Calculated properties

Q: What does r²SCAN+rVV10 give for C9H10O4 (space group P1)?
A: The mean Bader charge (C) is 0.33 e, the mean Bader charge (H) is 0.18 e and the mean Bader charge (O) is -1.21 e.

Q: What does DFT-r2SCAN give for LiTmSiO4 (space group Pnma) (remark: 4f levels left out)?
A: The gap slope with pressure is 59.7 meV/GPa, the calculated gap slope with log volume is -5.81 eV, the calculated least direct gap slope with log volume is -4.49 eV and the hydrostatic bulk modulus is 97.5 GPa.

Q: What does DFT-r2SCAN give for Hf3TaMn8 (space group P1)?
A: The states at Fermi level with spin-orbit coupling is 0.71 per eV per atom and the cohesive energy with spin-orbit coupling is 4.43 eV/atom.

Q: What does DFT-r2SCAN give for MgCu8In3 (space group P3m1)?
A: The elastic constant (C11) is 176 GPa, the elastic constant (C12) is 81.8 GPa, the elastic constant (C13) is 84.5 GPa, the elastic constant (C33) is 194 GPa, the elastic constant (C44) is 42.7 GPa and the elastic constant (C14) is -0.3 GPa.